Computed values

As1 Pt6 S11 [P2/m] | r2SCAN | formation energy from the elements: -0.43 eV per atom
Ca2Ru2O7 (calcium ruthenium oxide) [P21] | HSE06, on the structure from r2SCAN | high-frequency dielectric constant: 6.84
Ca2 Fe4 Gd1 Na1 O24 Ti8 [Pmm2] | HSE06, on the structure from r2SCAN+U, of the electrons alone, at long wavelengths | n_max − n_min: 0.158 | n: 2.354
Au1 In1 Si1 Te4 [P222] | HSE06 | computed band gap: 0.81 eV
PdAlGe (palladium aluminum germanide) [Amm2] | r2SCAN | cell volume per atom: 16.3 Å3/atom
Sb2 Si1 Zn1 [I-42d] | HSE06 | computed minimum direct energy gap: 1.29 eV | calculated density: 5.07 g/cm^3 | energy above the lowest-energy combination of other phases: 49 meV atom⁻¹
Al1 O6 Sb1 Ti1 [P42nm] | TASK | computed TASK band gap indirectness (E_dir − Eg): 0.00 eV
Ag3Zn5Al3 intermetallic [P3m1] | r2SCAN | calculated density: 6.89 g/cm^3 | energy above the lowest-energy combination of other phases: 104 meV atom⁻¹ | cohesive energy (E_coh): 2.36 eV per atom | DOS at EF: 0.25 per eV per atom
ordered Mg0.5Zn0.5S [P-4m2], temperature: 300, grain: 20 | Boltzmann equation in PET-MAD, on a structure that the potential relaxed and DFT didn't | orientationally averaged κph at T = 300 K from the BTE with MLIP force constants: 20.80 W/m-K | lattice thermal conductivity along the most conductive direction at 300 K from the Boltzmann transport equation with a machine-learned potential: 22.58 W/m-K | lowest directional lattice thermal conductivity at 300 K from the Boltzmann transport equation with a machine-learning interatomic potential: 17.25 W/m-K | κph anisotropy ratio (max/min, 300 K, MLFF + BTE): 1.31 | κL,avg (300 K, isotopically pure, BTE, MLIP): 22.05 W/m-K | average phonon linewidth-to-frequency ratio at 300 K from the Boltzmann transport equation with a machine-learned interatomic potential: 0.83 %
BaMg6Si2As2 [I4/mmm] | r2SCAN | formation energy from the elements: -0.62 eV per atom
Be2Al2O5 [C2221] | r2SCAN | shear modulus: 147 GPa | Young's modulus (Y): 359 GPa
F2 Ni2 O3 Te1 [Pnma] | r2SCAN+U | bulk modulus B: 91 GPa
CdIn intermetallic [P4/mmm], (211) surface | r2SCAN+rVV10 | γ_surf: 0.61 J m-2
ordered ZnSe0.75S0.25 [P-43m] | r2SCAN | cell volume per atom: 21.9 Å3/atom
Ge16 In4 Li12 Mg1 Zn12 [I-43m] | PBEsol | bulk modulus B: 52 GPa
magnesium orthogermanate (Mg2GeO4) [Fd-3m], (100) surface | r2SCAN | E_vac − E_VBM: 7.69 eV
A7 P [R-3m] | r2SCAN+D4 | total magnetic moment per atom: 0.00 μB per atom
LiMgIn3As4 (lithium magnesium indium arsenide) [P-4m2] | r2SCAN+rVV10 | shear modulus: 31 GPa | Young's modulus (Y): 78 GPa
TlPb4LaSe6 (thallium lead lanthanum selenide) [I41/amd], (101) surface | r2SCAN+rVV10 | γ_surf: 0.39 J m-2
CdZnSe2 [P-4m2] | Boltzmann equation in r2SCAN+rVV10 | wave-like tunneling fraction of the lattice thermal conductivity at 300 K from the Boltzmann transport equation with r2SCAN: 1.16 % | ratio of maximum to minimum directional lattice thermal conductivity at 300 K from the Boltzmann transport equation with the r2SCAN functional: 1.14 | r2SCAN BTE phonon thermal conductivity κph in the direction of poorest heat conduction at 300 K: 6.11 W/m-K | mean fractional phonon linewidth at T = 300 K from r²SCAN Boltzmann transport calculations: 1.93 % | average lattice thermal conductivity at 300 K (r2SCAN+rVV10): 6.7 W/m-K
CaNbN2 (calcium niobium nitride) [R-3m] | r2SCAN | formation energy from the elements: -1.38 eV per atom
MgPdO3 (magnesium palladium oxide) [R-3], gap: HSE06 | r2SCAN with the gap of HSE06, with independent particles | thickness for OD 3 at 193 nm: 46 nm | n (film, λ = 193 nm): 1.42 | imaginary refractive index k of the film at 193 nm: 2.35
B2 Mo1 O6 [C2] | HSE06 | cell volume per atom: 16.6 Å3/atom
ordered Mg0.25Hg0.75As4 [P21] | r2SCAN | total magnetic moment per atom: 0.00 μB per atom